{"compound": "Y3InS6", "space_group": "Cmc2_1", "method": "DFT-HSE06", "calculated E_g (direct) [eV]": 3.197}
{"compound": "cubic BaSi2", "system": "biaxial ε_∥ = -1.5%, (001) plane", "method": "DFT-r2SCAN", "ρ [g/cm³]": 4.280, "avg. NN distance r_NN [angstrom]": 2.736, "minimum first-shell distance around Si [angstrom]": 2.429, "maximum first-shell Si–neighbour separation r_max [angstrom]": 2.440, "ε_zz (z normal to the (001) plane) [%]": 1.270, "expt.": "unstrained BaSi2 (orthorhombic BaSi2 type, Pnma): density = 3.68 g/cm³"}
{"compound": "Sr3Tl", "space_group": "P4/mmm", "method": "vdW-DF3-opt2", "remark": "doubtful: it includes the strain energy of another functional's geometry", "E_f [eV/atom]": -0.2}
{"compound": "Ba2InGaO5", "space_group": "Cm", "system": "+0.5% biaxial strain in the (001) plane", "method": "mBJ", "hole effective mass (harmonic mean over directions) [m₀]": 4.044}
{"compound": "MnPt5Zn4", "space_group": "P4/mmm", "method": "DFT-HSE06", "E_f [eV/atom]": -0.7}
{"compound": "MoGeO4", "space_group": "Pmmm", "method": "DFT-r2SCAN", "density of states within about 0.4 eV of the Fermi energy [states/eV per atom]": 0.267, "spin polarisation of the electronic states near the Fermi level [%]": 44.62, "maximum atom-resolved spin moment [Bohr magnetons]": 1.489, "energy relative to the I41md ordering [meV/atom]": 32.81}
{"compound": "VAg3", "space_group": "Pm-3m", "method": "DFT-HSE06", "density of states within about 0.2 eV of the Fermi energy [states/eV per atom]": 0.279, "spin polarisation of the electronic states near the Fermi level [%]": -15.51, "maximum atom-resolved spin moment [Bohr magnetons]": 2.810}
{"compound": "Cd5ZnSe5Te", "space_group": "P3", "method": "DFT-r2SCAN", "a [angstrom]": 7.500, "lattice constant c [angstrom]": 7.079, "ρ [g/cm³]": 5.537, "avg. NN distance r_NN [angstrom]": 2.591}